Simulation summary

Sc2TaNbO8 (scandium tantalum niobium oxide) (space group P2) was studied in PBE, where its electron band mass equals 2.06 m_e.